Computed values

When SnAu11Sr [C2/m, no. 12] is calculated with DFT (r2SCAN), the formation enthalpy is -0.21 eV per atom. We ran DFT (r2SCAN) on Ga3Zr2Sc4N3 [C2/c, no. 15] and found that its formation enthalpy is -1.32 eV per atom. We ran DFT (r2SCAN) on Fe3Sm2Si5 [P4/mnc, no. 128] and found that its formation enthalpy is -0.53 eV per atom. When Ca10CO27P6 [P1, no. 1] is calculated with DFT (r2SCAN), the formation enthalpy is -3.07 eV per atom.